DFT results

According to r2SCAN, H_i at the a-SiO2/a-InGaZnO4 interface (model no. 2) (3.5 Å into the amorphous InGaZnO4 from interface 2, bonded to 1 O at charge +1, bonded to 1 Ga + 1 In at charge -1) (remark: one site in one model; one charge is only metastable; not converged with the cell's size; its depth differs with its charge; the same calculation in HSE06 missed its lab check) has a transition level above valence band of amorphous InGaZnO4 (+1/-1) of 2.70 eV.
At the r2SCAN level, defect complex V_O + 2 H near the heterointerface of an amorphous Al2O3 film on amorphous InGaZnO4 (2.0 Å into the amorphous Al2O3 from interface 1) (remark: one site in one model; one charge is only metastable; the passivant doesn't stay bonded at the defect; includes a wider rearrangement of the stack; an unsure charge correction; its depth differs with its charge; the same calculation in HSE06 missed its lab check) shows a transition level above valence band of amorphous InGaZnO4 (+4/+2) of 1.69 eV.